| compound | symmetry | case | functional | remark | result |
|---|---|---|---|---|---|
| PbCaF4 | R-3m | - | DFT (PBE) | - | directional harmonic mean hole mass ⟨1/mh*⟩⁻¹ 4.436 mₑ |
| chalcopyrite MgSiP2 | I-42d | - | DFT-LDA | - | directional harmonic mean hole mass ⟨1/mh*⟩⁻¹ 0.340 mₑ |
| W2Se3S | - | two-dimensional crystal, in-plane εxx = εyy = +1% | GFN1-xTB (tight binding) | - | directional harmonic mean hole mass ⟨1/mh*⟩⁻¹ 0.770 mₑ; strain energy 2.386 meV per atom; avg. in-plane σ2D (tension > 0) 1.217 N/m |
| Cd4SSe2Te | Pm | (001) in-plane biaxial strain of +1% | DFT (PBEsol) | doubtful: the gap is so narrow that the bands may be inverted | directional harmonic mean hole mass ⟨1/mh*⟩⁻¹ 0.129 mₑ |
| CuAlAsCl | R3m | +2.4% biaxial strain in the (0001) plane, other dimensions held | vdW-DF-cx | - | directional harmonic mean hole mass ⟨1/mh*⟩⁻¹ 0.390 mₑ; strain energy 10.12 meV per atom; half-trace of the in-plane stress tensor (compression negative) 2.901 GPa |
| Ba3Si6N2O12 | P-3 | +1% uniaxial deformation along [1-100] | DFT (PBEsol) | doubtful | directional harmonic mean hole mass ⟨1/mh*⟩⁻¹ 1.829 mₑ |
| GeSi5N8 | Pm | -3% biaxial strain in the (010) plane, other dimensions held | GFN1-xTB (tight binding) | - | directional harmonic mean hole mass ⟨1/mh*⟩⁻¹ 1.717 mₑ; strain energy 30.55 meV per atom; half-trace of the in-plane stress tensor (compression negative) -14.97 GPa |
| cubic LaAlO3 | - | (111) in-plane biaxial strain of +3% | DFT (PBE) | - | directional harmonic mean hole mass ⟨1/mh*⟩⁻¹ 0.950 mₑ; strain energy 25.22 meV per atom; half-trace of the in-plane stress tensor (compression negative) 11.68 GPa |